With r2SCAN, we obtain for the (0001) facet of TiW₃ [No. 166] (4.6 Å film) a theoretical band gap of 0.00 eV.

Calculations on Hf₃TaSiC [No. 39] with HSE06 yield a theoretical band gap of 0.00 eV.

Calculations on the (100) facet of IrPt₃ [No. 129] (6.9 Å film) with HSE06 yield a theoretical band gap of 0.00 eV.

Calculations on the (101̄0) facet of Y₃PdAl₅ [No. 189] (6.0 Å film) with r2SCAN+SOC yield a theoretical band gap of 0.00 eV.

Calculations on the (100) surface of MgLaPd2Zn [I-4m2] (4.0 Å film) with HSE06 yield a theoretical band gap of 0.00 eV.

With PBEsol, we obtain for BaAg₄Sb₂ [No. 136] a theoretical band gap of 0.00 eV.

Calculations on the (110) surface of Nb2W2Mo [Fmm2] (9.1 Å film) with HISS yield a theoretical band gap of 0.00 eV.

Calculations on the (110) facet of Mg₃HfAu₄ [No. 123] (11.4 Å film) with HISS yield a theoretical band gap of 0.00 eV.